hexagonal lanthana (space group P-3m1), Si–H complex (Si(La)–H(i)), charge 0, atom: O with 5 La at 2.40 to 2.83 Å, 3.7 Å from the defect by PBEsol ΔSCF on r2SCAN geometries (remark: such values missed their lab check) -> O 1s XPS chemical shift vs. the equivalent site in the defect-free crystal -0.26 eV, O 1s core-level shift with respect to the site-averaged pristine bulk value -0.52 eV
amorphous In-Ga-Zn-O (In:Ga:Zn = 1:1:2), O atom (neighbours Zn at 1.92 Å (which has 3 O), Ga at 1.93 Å (4 O), Zn at 2.11 Å (5 O), In at 2.17 Å (6 O); 2.55 Å from the defect) at an O vacancy holding one H (charge -1; as H on metal; the missing O was bonded to 1 In, 1 Ga and 2 Zn; nearest metals In at 1.7 Å, Zn at 2.1 Å, Zn at 2.2 Å, Ga at 2.6 Å and Ga at 3.5 Å) by HSE06 ΔSCF on r2SCAN geometries (remark: not checked against measurements; a learned potential made the glass; metals trap two of the electrons, and in HSE06 such forms are almost never as stable as charge +1; without the cell's charged background, about 0.2 eV higher per unit of positive charge) -> O 1s core-level shift (CLS) from the mean O binding energy in the pristine film -0.21 eV